First-principles data

r²SCAN run on an extra Zn atom in hydrogenated amorphous silicon nitride (SiN:H) with 20% H, charge 0, mean over cells (remark: not checked against measurements; the glass is a bond-switching model; a lower path may be missing; the guest binds to a flaw of the glass in some cells) finished: overall barrier to travel 10 Å from the most stable position = 2.34 eV
DD-PBE0 on r2SCAN geometries run on added Li atom in a-LaAlO3, charge +1, mean over cells (remark: not checked against measurements; a learned potential made the glass) finished: overall barrier to travel 10 Å from the most stable position = 1.59 eV
PBEsol on r2SCAN geometries run on single added Na atom in borophosphosilicate glass of composition B:P:Si = 3:2:14, charge +1, mean over cells (remark: not checked against measurements; the glass is a bond-switching model) finished: overall barrier to travel 10 Å from the most stable position = 1.20 eV
HSE06 on r2SCAN geometries run on added Na atom in a-CaMgSi2O6, charge +1, mean over cells (remark: not checked against measurements; a learned potential made the glass) finished: overall barrier to travel 10 Å from the most stable position = 1.84 eV
PBEsol on r2SCAN geometries run on added Sn atom in a-AlN, charge +1, mean over cells (remark: not checked against measurements; a learned potential made the glass; charge or spin leaves the guest in some cells) finished: overall barrier to travel 10 Å from the most stable position = 4.32 eV
r2SCAN+rVV10 on r2SCAN geometries run on yttrium interstitial in methylated silica glass (SiCOH) with two methyls per three silicon atoms, charge +1, mean over cells (remark: not checked against measurements; the glass is a bond-switching model; charge or spin leaves the guest in some cells; a lower path may be missing; an electronic state is unsure; a saddle is unconfirmed) finished: overall barrier to travel 10 Å from the most stable position = 4.44 eV
PBEsol on r2SCAN geometries run on added Cu atom in a-Si2N2O, charge 0, mean over cells (remark: not checked against measurements; a learned potential made the glass; charge or spin leaves the guest in some cells; an electronic state is unsure; the guest binds to a flaw of the glass in some cells) finished: overall barrier to travel 10 Å from the most stable position = 1.78 eV
r²SCAN run on an extra Na atom in amorphous TeO2, charge +1, mean over cells (remark: not checked against measurements; a learned potential made the glass) finished: overall barrier to travel 10 Å from the most stable position = 1.22 eV
r2SCAN+rVV10 on r2SCAN geometries run on an extra Cu atom in amorphous Al3O3N, charge +1, mean over cells (remark: not checked against measurements; a learned potential made the glass) finished: overall barrier to travel 10 Å from the most stable position = 2.54 eV
HSE06 on r2SCAN geometries run on added Cu atom in a-Na2Si2O5, charge +1, mean over cells (remark: not checked against measurements; a learned potential made the glass; a saddle is unconfirmed; a lower path may be missing) finished: overall barrier to travel 10 Å from the most stable position = 1.82 eV
HSE06 on r2SCAN geometries run on an extra Cu atom in hydrogenated amorphous silicon carbonitride (SiCN:H) with 21% H, charge 0, mean over cells (remark: not checked against measurements; the glass is a bond-switching model; charge or spin leaves the guest in some cells; the guest binds to a flaw of the glass in some cells; may be too low, as a lower state was found) finished: overall barrier to travel 10 Å from the most stable position = 1.61 eV
HSE06 on r2SCAN geometries run on an extra Co atom in amorphous TiO2, charge +3, mean over cells (remark: not checked against measurements; a learned potential made the glass) finished: overall barrier to travel 10 Å from the most stable position = 2.27 eV